First-principles data

Ga4Al4TeSe7 (P3m1) by B3LYP => theoretical widest gap near the Fermi level 1.923 eV, theoretical gap between filled and empty levels 1.923 eV